Simulation summary

r²SCAN predicts that Ba2NdNbO6 [C2/m] has a density of 6.36 g/cm³ and an energy above competing phases of -30 meV/atom. Experiment gives Ba2NdNbO6 (Fm-3m) a density of 6.534 g/cm³.